Simulation summary

formula, space group, case, functional, remark, surface energy [J/m²], lab value
Fe, Fm-3m, "(111) face, 9.8 Å thick film", LDA, doubtful: it includes the strain energy of another functional's geometry, 3.28, Fe (Im-3m): mean surface energy 1.95 J/m²